Simulation summary

Q: What does DFT (PBEsol) give for ordered ZnYCuAs1.5P0.5 (#8) (+1% biaxial strain in the (001) plane)?
A: The energy relative to the unstrained cell is 1.297 meV/atom and the mean in-plane stress, positive in tension is 1.154 GPa.

Task: estimate the MACE-MPA-0+D3(BJ) (machine-learned potential) result for NbCuO3 (#12) (-1% biaxial strain in the (001) plane).
Answer: lowest optical phonon at the zone centre (negative if imaginary) 44.56 cm⁻¹